Simulation summary

formula  space group  theory  result
Na₄UTe₅  I4/m, tetragonal  r2SCAN+rVV10  uranium 6d occupation number per atom 2.7; uranium 5f occupation number per atom 2.9; U 5f-band center vs. E$_F$ (occupied states) -0.61 eV; tellurium 5s occupation number per atom 1.7; Te 5s-band center vs. E$_F$ (occupied states) -9.88 eV; tellurium 5p occupation number per atom 4.6
Pb$_2$LaAgS$_4$  Cmcm, #63  r2SCAN+rVV10  lanthanum 4f occupation number per atom 0.2; centroid of the occupied La 4f PDOS (E$_{VBM}$ = 0) -1.72 eV; sulfur 3p occupation number per atom 4.7; centroid of the occupied S 3p PDOS (E$_{VBM}$ = 0) -2.53 eV
KAcW$_2$O$_8$  C2/m, #12  r2SCAN meta-GGA  potassium 3p occupation number per atom 6.0; centroid of the occupied K 3p PDOS (E$_{VBM}$ = 0) -11.28 eV; actinium 6d occupation number per atom 1.0; centroid of the occupied Ac 6d PDOS (E$_{VBM}$ = 0) -2.84 eV; actinium 5f occupation number per atom 0.4; centroid of the occupied Ac 5f PDOS (E$_{VBM}$ = 0) -2.16 eV
Ti2Al  Pnma  r2SCAN meta-GGA  titanium 3d occupation number per atom 2.9; Ti 3d-band center vs. E$_F$ (occupied states) -1.19 eV; aluminum 3p occupation number per atom 2.5; Al 3p-band center vs. E$_F$ (occupied states) -2.39 eV
CaAuP  P63/mmc  r2SCAN meta-GGA  gold 5d occupation number per atom 9.6; Au 5d-band center vs. E$_F$ (occupied states) -5.99 eV; phosphorus 3p occupation number per atom 4.5; P 3p-band center vs. E$_F$ (occupied states) -4.04 eV
Ni$_{14}$PtAu  Amm2, #38  r2SCAN meta-GGA  nickel 3d occupation number per atom 8.8; Ni 3d-band center vs. E$_F$ (occupied states) -2.25 eV; platinum 5d occupation number per atom 9.1; Pt 5d-band center vs. E$_F$ (occupied states) -4.08 eV; gold 5d occupation number per atom 9.6; Au 5d-band center vs. E$_F$ (occupied states) -5.81 eV
SrY2Ag3  P4/mmm  r2SCAN meta-GGA  yttrium 4d occupation number per atom 2.2; Y 4d-band center vs. E$_F$ (occupied states) -1.84 eV; silver 4d occupation number per atom 9.8; Ag 4d-band center vs. E$_F$ (occupied states) -5.13 eV
TaNi$_2$Ir  Cmcm, #63  r2SCAN meta-GGA  tantalum 5d occupation number per atom 4.0; Ta 5d-band center vs. E$_F$ (occupied states) -3.64 eV; nickel 3d occupation number per atom 8.8; Ni 3d-band center vs. E$_F$ (occupied states) -2.25 eV; iridium 5d occupation number per atom 8.0; Ir 5d-band center vs. E$_F$ (occupied states) -3.69 eV
K$_2$RaBr$_6$  P$\bar{1}$, #2  r2SCAN+rVV10  potassium 3p occupation number per atom 6.0; centroid of the occupied K 3p PDOS (E$_{VBM}$ = 0) -12.04 eV; bromine 4p occupation number per atom 5.5; centroid of the occupied Br 4p PDOS (E$_{VBM}$ = 0) -1.30 eV
Ba$_2$H$_3$At  P$\bar{3}$m1, #164  r2SCAN meta-GGA  barium 5p occupation number per atom 6.0; centroid of the occupied Ba 5p PDOS (E$_{VBM}$ = 0) -12.75 eV; hydrogen 1s occupation number per atom 1.6; centroid of the occupied H 1s PDOS (E$_{VBM}$ = 0) -1.88 eV; astatine 6p occupation number per atom 5.7; centroid of the occupied At 6p PDOS (E$_{VBM}$ = 0) -2.63 eV
PbPaVO$_5$  C2/c, #15  r2SCAN meta-GGA  lead 6s occupation number per atom 1.9; centroid of the occupied Pb 6s PDOS (E$_{VBM}$ = 0) -8.13 eV; lead 6p occupation number per atom 0.8; centroid of the occupied Pb 6p PDOS (E$_{VBM}$ = 0) -5.54 eV; protactinium 6d occupation number per atom 1.6; centroid of the occupied Pa 6d PDOS (E$_{VBM}$ = 0) -5.90 eV
RaZnS$_2$  Cmcm, #63  r2SCAN+rVV10  zinc 3d occupation number per atom 10; centroid of the occupied Zn 3d PDOS (E$_{VBM}$ = 0) -6.32 eV; sulfur 3p occupation number per atom 5.4; centroid of the occupied S 3p PDOS (E$_{VBM}$ = 0) -1.87 eV
V4IrGaC2  P-6m2  r2SCAN meta-GGA  vanadium 3d occupation number per atom 3.9; V 3d-band center vs. E$_F$ (occupied states) -2.81 eV; iridium 5d occupation number per atom 7.9; Ir 5d-band center vs. E$_F$ (occupied states) -3.43 eV; gallium 4s occupation number per atom 1.1; Ga 4s-band center vs. E$_F$ (occupied states) -6.70 eV
Ti$_2$FeNiIr$_2$Ga$_2$  P$\bar{4}$m2, #115  r2SCAN meta-GGA  titanium 3d occupation number per atom 2.9; Ti 3d-band center vs. E$_F$ (occupied states) -2.73 eV; iron 3d occupation number per atom 6.9; Fe 3d-band center vs. E$_F$ (occupied states) -1.93 eV; nickel 3d occupation number per atom 8.9; Ni 3d-band center vs. E$_F$ (occupied states) -2.15 eV
Pd$_9$CuSn$_2$  P4/mmm, #123  r2SCAN meta-GGA  palladium 4d occupation number per atom 9.4; Pd 4d-band center vs. E$_F$ (occupied states) -2.66 eV; copper 3d occupation number per atom 9.8; Cu 3d-band center vs. E$_F$ (occupied states) -2.04 eV; tin 5s occupation number per atom 1.4; Sn 5s-band center vs. E$_F$ (occupied states) -7.79 eV
C$_{21}$H$_{15}$BrN$_2$S  P$\bar{1}$, #2  r2SCAN+rVV10  sulfur 3p occupation number per atom 3.8; centroid of the occupied S 3p PDOS (E$_{VBM}$ = 0) -4.44 eV; bromine 4p occupation number per atom 4.9; centroid of the occupied Br 4p PDOS (E$_{VBM}$ = 0) -3.75 eV
Ti$_8$RhCu$_3$  P4/mmm, #123  r2SCAN meta-GGA  titanium 3d occupation number per atom 2.9; Ti 3d-band center vs. E$_F$ (occupied states) -1.48 eV; rhodium 4d occupation number per atom 8.3; Rh 4d-band center vs. E$_F$ (occupied states) -3.50 eV; copper 3d occupation number per atom 9.7; Cu 3d-band center vs. E$_F$ (occupied states) -3.52 eV
HfRuIrIn  F$\bar{4}$3m, #216  r2SCAN meta-GGA  hafnium 5d occupation number per atom 2.9; Hf 5d-band center vs. E$_F$ (occupied states) -3.49 eV; ruthenium 4d occupation number per atom 7.5; Ru 4d-band center vs. E$_F$ (occupied states) -2.59 eV; iridium 5d occupation number per atom 8.0; Ir 5d-band center vs. E$_F$ (occupied states) -3.49 eV
TiCoIn  P$\bar{6}$2m, #189  r2SCAN meta-GGA  indium 5p occupation number per atom 2.6; In 5p-band center vs. E$_F$ (occupied states) -2.93 eV
Y3Co2Ga9  Immm  r2SCAN meta-GGA  yttrium 4d occupation number per atom 2.2; Y 4d-band center vs. E$_F$ (occupied states) -2.69 eV; cobalt 3d occupation number per atom 7.9; Co 3d-band center vs. E$_F$ (occupied states) -1.85 eV; gallium 4s occupation number per atom 1.0; Ga 4s-band center vs. E$_F$ (occupied states) -7.23 eV
K$_2$Tl$_2$IrO$_6$  C2/m, #12  r2SCAN meta-GGA  iridium 5d occupation number per atom 6.5; Ir 5d-band center vs. E$_F$ (occupied states) -3.89 eV; oxygen 2p occupation number per atom 4.9; O 2p-band center vs. E$_F$ (occupied states) -3.63 eV
RbMnCrF$_6$  P312, #149  r2SCAN+U  rubidium 4p occupation number per atom 6.0; centroid of the occupied Rb 4p PDOS (E$_{VBM}$ = 0) -8.82 eV; manganese 3d occupation number per atom 5.1; centroid of the occupied Mn 3d PDOS (E$_{VBM}$ = 0) -1.62 eV; chromium 3d occupation number per atom 3.9; centroid of the occupied Cr 3d PDOS (E$_{VBM}$ = 0) -2.50 eV
sodium hexafluorotantalate (NaTaF$_6$)  Fm$\bar{3}$m, #225  r2SCAN meta-GGA  tantalum 5d occupation number per atom 2.0; centroid of the occupied Ta 5d PDOS (E$_{VBM}$ = 0) -2.61 eV; fluorine 2p occupation number per atom 5.5; centroid of the occupied F 2p PDOS (E$_{VBM}$ = 0) -1.19 eV
CsAg$_3$Se$_2$  C2/m, #12  r2SCAN+rVV10  cesium 5p occupation number per atom 6.0; centroid of the occupied Cs 5p PDOS (E$_{VBM}$ = 0) -8.78 eV; silver 4d occupation number per atom 9.8; centroid of the occupied Ag 4d PDOS (E$_{VBM}$ = 0) -4.01 eV; selenium 4p occupation number per atom 5.0; centroid of the occupied Se 4p PDOS (E$_{VBM}$ = 0) -2.57 eV
K$_3$EuF$_7$  Cm, #8  r2SCAN meta-GGA  potassium 3p occupation number per atom 6.0; centroid of the occupied K 3p PDOS (E$_{VBM}$ = 0) -9.39 eV; europium 5d occupation number per atom 1.1; centroid of the occupied Eu 5d PDOS (E$_{VBM}$ = 0) -1.98 eV; europium 4f occupation number per atom 5.9; centroid of the occupied Eu 4f PDOS (E$_{VBM}$ = 0) -1.55 eV
BaSbBr  P2$_1$/m, #11  r2SCAN+rVV10  barium 5p occupation number per atom 5.9; Ba 5p-band center vs. E$_F$ (occupied states) -14.09 eV; antimony 5s occupation number per atom 1.8; Sb 5s-band center vs. E$_F$ (occupied states) -9.00 eV; antimony 5p occupation number per atom 3.8; Sb 5p-band center vs. E$_F$ (occupied states) -2.31 eV
La$_2$Pd$_4$AlGe$_3$  P$\bar{4}$m2, #115  r2SCAN meta-GGA  aluminum 3p occupation number per atom 2.0; Al 3p-band center vs. E$_F$ (occupied states) -2.92 eV; germanium 4s occupation number per atom 1.4; Ge 4s-band center vs. E$_F$ (occupied states) -8.89 eV; germanium 4p occupation number per atom 2.8; Ge 4p-band center vs. E$_F$ (occupied states) -3.03 eV
HfNiGa  P$\bar{6}$2c, #190  r2SCAN meta-GGA  hafnium 5d occupation number per atom 3.1; Hf 5d-band center vs. E$_F$ (occupied states) -2.66 eV; nickel 3d occupation number per atom 8.8; Ni 3d-band center vs. E$_F$ (occupied states) -2.41 eV; gallium 4s occupation number per atom 1.1; Ga 4s-band center vs. E$_F$ (occupied states) -7.18 eV
Ca$_2$Pt$_2$Si  Fdd2, #43  r2SCAN meta-GGA  platinum 5d occupation number per atom 9.2; Pt 5d-band center vs. E$_F$ (occupied states) -3.84 eV; silicon 3p occupation number per atom 3.4; Si 3p-band center vs. E$_F$ (occupied states) -3.63 eV
Ag2SbTe5  P-1  r2SCAN+rVV10  tellurium 5s occupation number per atom 1.9; Te 5s-band center vs. E$_F$ (occupied states) -11.70 eV; tellurium 5p occupation number per atom 4.2; Te 5p-band center vs. E$_F$ (occupied states) -3.43 eV
La$_2$VPt$_3$Ge$_4$  P$\bar{4}$m2, #115  r2SCAN meta-GGA  platinum 5d occupation number per atom 8.9; Pt 5d-band center vs. E$_F$ (occupied states) -3.91 eV; germanium 4s occupation number per atom 1.4; Ge 4s-band center vs. E$_F$ (occupied states) -9.02 eV; germanium 4p occupation number per atom 2.9; Ge 4p-band center vs. E$_F$ (occupied states) -3.44 eV
C$_{11}$H$_{12}$N$_4$  P$\bar{1}$, #2  r2SCAN+rVV10  carbon 2p occupation number per atom 2.7; centroid of the occupied C 2p PDOS (E$_{VBM}$ = 0) -5.41 eV; hydrogen 1s occupation number per atom 0.6; centroid of the occupied H 1s PDOS (E$_{VBM}$ = 0) -5.92 eV; nitrogen 2p occupation number per atom 3.2; centroid of the occupied N 2p PDOS (E$_{VBM}$ = 0) -4.58 eV